Simulation summary

According to N12, tetragonal AlRh2Ni (space group P4/mmm, #123) has a density of states within about 0.4 eV of the Fermi level of 0.977 states/eV per atom.
At the HSE06 level, cubic Co3NiSi8 (space group Pm-3m, #221) shows a volume of 12.5 Å³/atom.
At the SOGGA11 level, rhombohedral Ba2IrCu (space group R3m, #160) (P = 0.5 GPa) (remark: doubtful) shows a mean Fermi velocity of 2.330 10⁵ m/s.
At the HSE06 level, BaPtH4 (space group Immm) shows a calculated smallest direct gap of 3.277 eV.
At the WC level, PdIn (space group Pm-3m) (+0.75% uniaxial strain along [111]) shows a density of states within about 0.2 eV of the Fermi level of 0.366 states/eV per atom and a mean Fermi velocity of 9.599 10⁵ m/s.
At the r2SCAN level, Mg3CdTeS3 (space group R3m) shows a density of 3.300 g/cm³, a mean distance to the nearest neighbour of 2.523 Å, a lattice constant a of 8.369 Å, a lattice constant c of 10.18 Å, a mean distance from Te to its 4 nearest neighbours of 2.722 Å and a mean distance from S to its 4 nearest neighbours of 2.508 Å.
At the PBEsol+DMFT level, orthorhombic VMoP2 (space group Imm2, #44) shows a largest lasting moment of a d shell in the paramagnet of 0.192 μB, a largest instantaneous moment of a d shell of 1.831 μB and a mass enhancement of the quasiparticles of 1.184.
At the PBEsol level, orthorhombic Zn5STe4 (space group Imm2, #44) shows a formation energy of -0.46 eV/atom.
At the r²SCAN+D3(BJ) level, MoWS6 (space group P4cc) shows a hole mass (harmonic mean over directions) of 1.347 m_e and a highest zone-centre vibration of the computed cell of 566.0 cm⁻¹.
At the PBEsol level, Al4GeO8 (space group C2/m) (+1% uniaxial strain along [100]) (remark: without LO-TO splitting) shows a highest zone-center phonon frequency of 878 cm-1.
At the PET-OMAD-S (machine-learned potential) level, tetragonal MgNbSb (space group P4/nmm, #129) shows a volume of 20.9 Å³/atom.
According to revTPSS, CsZnInBr2Cl4 (space group C2) (remark: doubtful: it includes the strain energy of another functional's geometry) has a formation energy of -1.30 eV/atom.
At the r2SCAN level, cubic IrAg7 (space group Fm-3m, #225) (biaxial ε∥ = +3%, (001) plane) (remark: without LO-TO splitting) shows a highest zone-center phonon frequency of 179 cm-1.
At the PBEsol level, Ta5W3 (space group Cmmm) shows a density of states within about 0.2 eV of the Fermi level of 0.890 states/eV per atom.
At the r2SCAN level, CsRbHgGeSe4 (space group I-4) shows a mean electron effective mass of 0.36 m_e.
At the r2SCAN level, orthorhombic YGe3 (space group Cmcm, #63) (uniaxial ε_[010] = +2%, ε⊥ = 0) shows a mean distance to the nearest neighbour of 2.620 Å, a shortest distance from Y to its first shell of neighbours of 2.983 Å and a longest distance from Y to its first shell of neighbours of 3.308 Å.
At the r2SCAN level, tetragonal In5GaS8 (space group I-4, #82) (uniaxial [110] strain of -1%) (remark: without LO-TO splitting) shows a highest zone-center phonon frequency of 321 cm-1.
At the LDA level, TiRuGe (space group P-6m2) (remark: doubtful: it includes the strain energy of another functional's geometry) shows a formation energy of -0.51 eV/atom.
According to MACE-MPA-0 (machine-learned potential), tetragonal CoPt4 (space group I4/m, #87) has a lowest optical phonon at the zone centre (negative if imaginary) of 86.54 cm⁻¹.
According to r²SCAN0, tetragonal In5Al2Sb7 (space group I-4m2, #119) has a calculated band gap of 1.56 eV.
According to HSE06, wurtzite BP (space group P63mc, #186) has a calculated band gap of 1.70 eV. Experimentally, BP (adamantine, F-43m) has a band gap of 2.0 eV (300 K).
At the HSE06 level, GdTaO4 (space group P2/c) (remark: without LO-TO splitting) shows a highest zone-center phonon frequency of 820 cm-1.
At the r2SCAN level, tetragonal ZrGa2Al3 (space group P-4m2, #115) (remark: without LO-TO splitting) shows a highest zone-center phonon frequency of 323 cm-1.
According to LDA, tetragonal MgY3Ga2 (space group P4/mmm, #123) has a density of states within about 0.4 eV of the Fermi level of 0.708 states/eV per atom.